First-principles data

Formula & Space group & Case & Method & Remark & Principal ¹⁷⁷Hf hyperfine value (smallest in size) [MHz] & Principal ¹⁷⁷Hf hyperfine value (middle in size) [MHz] & Principal ¹⁷⁷Hf hyperfine value (largest in size) [MHz] \\
\hline
m-HfO$_2$ & - & W$_{\mathrm{Hf}}$-Ca$_{\mathrm{Hf}}$, charge +1, spin 1/2, about C1 symmetry, nucleus: Hf with 7 O at 2.05 to 2.26 Å, 3.78 Å from the atom with the most spin & HSE06 & this charge is never the stable one; the isotropic part lacks core polarization & -2.99 & -3.11 & -3.20 \\
beta-Ga$_2$O$_3$ & - & v$_{\mathrm{Ga}}$-Hf$_{\mathrm{Ga}}$, charge 0, spin 1, on the Ga site with 4 O at a mean 1.84 Å and the Ga site with 4 O at a mean 1.84 Å, about C2h symmetry, nucleus: Hf with 6 O at 2.06 Å, part of the defect, 3.68 Å from the atom with the most spin & HSE06 & the isotropic part lacks core polarization & -0.34 & -0.51 & -0.54 \\
corundum (Al$_2$O$_3$) & - & Hf$_{\mathrm{Al}}$-F$_{\mathrm{O}}$, charge -1, spin 1/2, about C1 symmetry, nucleus: Hf with 5 O at 2.05 to 2.37 Å and 1 F at 2.11 Å, part of the defect and with the most spin & HSE06 & hardly checked against measurements for such a metal; the orbital term is left out, and may be large; the isotropic part lacks core polarization & -18.9 & 19.6 & 47.9 \\
ZrHfO$_4$ & Pc & Ta$_{\mathrm{Hf}}$, polar orthorhombic phase, Hf and Zr in alternate (001) planes, charge -1, spin 1, about C1 symmetry, nucleus: Hf with 7 O at 2.05 to 2.27 Å, 3.53 Å from the atom with the most spin & HSE06 & hardly checked against measurements for such a metal; the isotropic part lacks core polarization & 5.51 & 5.73 & 6.34 \\
tetragonal HfSiO$_4$ & I4$_1$/amd & Sn$_{\mathrm{Hf}}$, charge -1, spin 1/2, about D2d symmetry, nucleus: Hf with 8 O at 2.08 to 2.27 Å, 6.59 Å from the atom with the most spin, mean of 4 alike & HSE06 & this charge is never the stable one; the isotropic part lacks core polarization & 2.70 & 2.77 & 3.22 \\
cubic Y2O3 & Ia-3 & Hf on Y's site next to N on O's site, charge +1, spin 1/2, on the Y site with 6 O at a mean 2.28 Å, about C1 symmetry, nucleus: Hf with 5 O at 2.10 to 2.18 Å and 1 N at 2.14 Å, part of the defect, 2.14 Å from the atom with the most spin & HSE06 & the isotropic part lacks core polarization & -30.0 & -30.1 & -31.8 \\
zinc-blende GaAs & F-43m & Hf on Ga's site, charge 0, spin 1/2, about D2 symmetry, nucleus: Hf with 4 As at 2.58 to 2.59 Å, part of the defect and with the most spin & HSE06 & hardly checked against measurements for such a metal; the orbital term is left out, and may be large; the isotropic part lacks core polarization & -4.87 & 14.2 & -23.1 \\